Calculated properties

When an isolated B⁰–Ti⁰ atom pair (lowest-energy electronic solution found, vs. two non-interacting atoms) is calculated with scalar-relativistic CCSD(T) (remark: not checked against measurements; less sure, as one determinant describes the pair poorly), the V(r = 1 Å) is 19.40 eV and the V(r = 1.6 Å) is -0.416 eV.
When an isolated As⁰–Pb⁰ atom pair (lowest-energy electronic solution found, vs. two non-interacting atoms) is calculated with scalar-relativistic MP2 (remark: not checked against measurements), the V(r = 0.6 Å) is 1729.3 eV, the V(r = 0.8 Å) is 603.1 eV, the V(r = 0.9 Å) is 369.8 eV and the V(r = 1 Å) is 228.7 eV.
We ran scalar-relativistic r2SCAN on an isolated Zn⁰–Ba⁰ atom pair (lowest-energy electronic solution found, vs. two non-interacting atoms) (remark: not checked against measurements) and found that its V(r = 1.3 Å) is 50.65 eV, its V(r = 1.4 Å) is 34.66 eV, its V(r = 1.5 Å) is 23.92 eV, its V(r = 1.6 Å) is 16.65 eV, its V(r = 1.8 Å) is 8.283 eV and its V(r = 2 Å) is 4.229 eV.
We ran scalar-relativistic MP2 on an isolated pair of neutral Fe and Ge atoms (lowest electronic state found, relative to the separate atoms) (remark: not checked against measurements) and found that its V(r = 0.25 Å) is 8749.5 eV, its V(r = 0.3 Å) is 5693.1 eV, its V(r = 0.35 Å) is 3916.3 eV, its V(r = 0.7 Å) is 428.4 eV, its V(r = 0.8 Å) is 261.2 eV and its V(r = 0.9 Å) is 158.7 eV.